{"compound": "ZrTi2N4", "space_group": "Cmcm", "method": "r2SCAN", "formation energy from the elements [eV/atom]": -1.7}
{"compound": "monoclinic CaCSbF", "space_group": "#12", "method": "r2SCAN", "mean atomic volume [Å³ per atom]": 21}
{"compound": "orthorhombic TiRhBi3", "space_group": "#65", "method": "r²SCAN+rVV10", "mean atomic volume [Å³ per atom]": 25}
{"compound": "orthorhombic Ir2O2F3", "space_group": "#44", "method": "r2SCAN", "formation energy from the elements [eV/atom]": -1.2}
{"compound": "cubic MgSn3Te4", "space_group": "#221", "method": "r²SCAN+rVV10", "K_0 [GPa]": 48}
{"compound": "tetragonal Cd2BeO3", "space_group": "#113", "method": "r2SCAN", "formation energy from the elements [eV/atom]": -1.8}
{"compound": "NbS3-I", "space_group": "P-1", "method": "r²SCAN+rVV10", "magnetization M [Bohr magnetons per atom]": 0.0}
{"compound": "hexagonal ScVN2", "space_group": "#194", "method": "r2SCAN", "K_0 [GPa]": 272}
{"compound": "monoclinic WOI2", "space_group": "#12", "method": "r²SCAN+rVV10", "density [g/cc]": 7.42, "formation energy with respect to competing phases [meV atom⁻¹]": 82, "cohesive energy [eV/atom]": 4.38, "DOS at E_F [per eV per atom]": 0.37}
{"compound": "tetragonal FePd6Au", "space_group": "#123", "system": "double counting: fixed, bands: r2scan, kelvin: 600", "method": "r²SCAN+DMFT at 600 K with a fixed double counting, paramagnetic", "DMFT bandgap E_g in the PM phase [eV]": 0.0, "largest long-time local moment (z component, paramagnetic DMFT) [μ_B]": 3.12, "largest instantaneous local magnetic moment along one axis from DMFT [μ_B]": 3.23}
{"compound": "trigonal BiI2F", "space_group": "#164", "method": "r²SCAN+rVV10", "formation energy from the elements [eV/atom]": -1.0}
{"compound": "fcc copper", "expt.": "bulk modulus 140 GPa (fcc)", "method": "r2SCAN", "K_0 [GPa]": 163}